Simulation summary

With DFT-PBE, we obtain for ZnSn3S4 (R-3m) an average DOS within approximately ±0.2 eV of the Fermi level of 0.035 states/eV per atom.